{"formula": "Ti3Mo2Pt (010) surface", "sg": "Cmmm, #65", "case": "thickness t = 19.9 Å", "xc": "DFT-PBEsol", "surface formation energy [J m-2]": 2.36}
{"formula": "Hf3TiN4", "sg": "P4/mmm", "case": "neutral Ti-on-Hf antisite (site 2 of 2), 32-atom cell", "xc": "HSE12s", "density of states within about 0.4 eV of the Fermi energy [states/eV per atom]": 0.327}
{"formula": "Cs2BaCd2O4 (010) surface", "sg": "C2/m, #12", "case": "thickness t = 7.9 Å", "xc": "r2SCAN+rVV10", "calculated band gap [eV]": 2.01}
{"formula": "Cu2Al2S3Se", "sg": "C2, #5", "case": "Co dopant on a Cu site, 1 out of 8", "xc": "DFT (r2SCAN)", "cell spin magnetic moment [Bohr magnetons]": 2, "highest spin moment of any atom [Bohr magnetons]": 1.786}
{"formula": "K2CuIrH6", "sg": "P-3m1", "case": "(11-20) surface, 5.6 Å film", "xc": "DFT (LDA)", "surface formation energy [J m-2]": 0.38}
{"formula": "CoNi (10-11) surface", "sg": "R-3m, #166", "case": "thickness t = 8.5 Å", "xc": "DFT-PBEsol", "density of states within about 0.2 eV of the Fermi energy [states/eV per atom]": 1.203, "spin polarisation of the electronic states near the Fermi level [%]": -73.24, "highest spin moment of any atom [Bohr magnetons]": 1.796}
{"formula": "tolbachite (CuCl2)", "case": "2D sheet, 2-layer slab", "xc": "DFT (LDA)", "remark": "doubtful", "work function Φ [eV]": 6.88}
{"formula": "HfZrS3Se", "sg": "C2/m, #12", "case": "2D sheet, 5-layer slab", "xc": "rVV10", "hole effective mass (harmonic mean over directions) [m₀]": 0.235}
{"formula": "Cd4HgO5 (001) surface", "sg": "I4/m, #87", "case": "thickness t = 4.7 Å", "xc": "N12", "remark": "doubtful", "work function Φ [eV]": 4.89}
{"formula": "Hf3Ti2Se10", "sg": "C2/m, #12", "case": "2D sheet, 2-layer slab", "xc": "HISS", "electron affinity [eV]": 5.11}
{"formula": "SnSb2Te4", "sg": "R-3m, #166", "case": "As dopant on a Sn site, 1 out of 4", "xc": "MACE-MPA-0 (machine-learned potential)", "remark": "doubtful: it includes the strain energy of another functional's geometry", "ΔE_sub [eV]": 0.90}
{"formula": "TiMo2Si2C5", "sg": "R3m, #160", "xc": "vdW-DF-cx", "density of states within about 0.4 eV of the Fermi energy [states/eV per atom]": 0.385}